Calculated properties

Q: What does HSE06 on r2SCAN geometries give for an In atom (bonded to 5 O; to 6 O without the defect; 3.67 Å from the defect) at an O vacancy holding one H (charge -1; as H on metal; the missing O was bonded to 1 Ga and 2 Zn; nearest metals Ga at 1.8 Å, Zn at 2.0 Å, Zn at 2.7 Å, Ga at 3.0 Å and Ga at 3.3 Å) in a-InGaZnO4 (cooling rate 3 K/ps) (remark: such values missed their lab check, which had only other elements; a learned potential made the glass; metals trap two of the electrons, and in HSE06 such forms are almost never as stable as charge +1; includes a lasting rearrangement of the glass)?
A: The quadrupole coupling C_Q of ¹¹⁵In is -252 MHz.